Calculated properties

We ran rev-vdW-DF2 on 4L-MoS2 in the AbA-BcB-AbA-BcB configuration (stacking read from the bottom up, capitals denote anions, perpendicular displacement field D/ε0, positive from bottom to top, ions clamped) (remark: not checked against measurements) and found that its theoretical band gap at 2 V/nm is 0.749 eV.